DFT results

SrLa2O3S (R3m)
functional: r²SCAN
electronic permittivity by r2SCAN: 4.48

MgThGe3O9 (R-3)
functional: r²SCAN
electronic permittivity by r2SCAN: 3.73